| formula | symmetry | theory | remark | bulk modulus B [GPa] |
|---|---|---|---|---|
| WHf₄N₄ | I4/m | MACE-MPA-0 (machine-learned potential) | - | 246 |
| AuSrO₂ | Cmmm | SevenNet-0 (machine-learned potential) | - | 89 |
| CoCN₂ | P6₃/mmc | PET-MAD-S 1.6 (machine-learned potential) | - | 169 |
| SnAg₄ | C2/m | PET-MAD-S 1.6 (machine-learned potential) | doubtful | 76 |